{"formula": "a-InGaZnO (In:Ga:Zn = 1:1:2)", "case": "H atom (of a hydroxyl; nearest O at 0.970 and 2.63 Å; its O has Zn at 2.01 Å (which has 4 O), Zn at 2.08 Å (5 O), In at 2.36 Å (6 O)) at interstitial H (charge +1; as a hydroxyl; nearest metals Zn at 2.4 Å, Zn at 2.6 Å, Zn at 2.9 Å, In at 2.9 Å and In at 3.4 Å)", "xc": "HSE06 on r2SCAN geometries", "remark": "such values missed their lab check, which had only other elements; a learned potential made the glass", "quadrupolar coupling C_Q(²H) [MHz]": 0.294, "asymmetry parameter of the nuclear quadrupole interaction": 0.02}
{"formula": "low-density a-InGaZnO4 model with ρ = 5.24 g·cm⁻³", "case": "H atom (neighbours Ga at 1.59 Å (which has 3 O), Zn at 1.91 Å (3 O); nearest O at 2.64 and 2.73 Å) at an O vacancy holding one H (charge -1; as H on metal; the missing O was bonded to 2 In, 1 Ga and 1 Zn; nearest metals Zn at 1.8 Å, Ga at 1.9 Å, In at 2.0 Å, In at 2.6 Å and In at 3.8 Å)", "xc": "HSE06 on r2SCAN geometries", "remark": "such values missed their lab check, which had only other elements; a learned potential made the glass; it may ionize in a larger cell; metals trap two of the electrons, and in HSE06 such forms are almost never as stable as charge +1", "quadrupolar coupling C_Q(²H) [MHz]": 0.084, "asymmetry parameter of the nuclear quadrupole interaction": 0.04}